fluorinated monoclinic HfO2(-111), with 18.3 F per nm², surface Hf atom (bonded to 3 O and 4 F, and to F of the adsorbate; 2.1 Å below the adsorbate-free surface's top heavy atom) beside intact adsorbed ClF3, coverage 0.76 per nm² by PBEsol ΔSCF on r²SCAN+rVV10 geometries (remark: its lab check passed, but had no case like this; the surface is metastable, as it has a lower form; partly dissociated, with a bond stretched by over 18%; its calibration, in a metal, may not carry over; a bond of the surface opens; less sure for a transition metal in a compound) => Hf 4f7/2 binding energy (referenced to the vacuum level of the adsorbate-free surface, calibrated to one measured line) 24.26 eV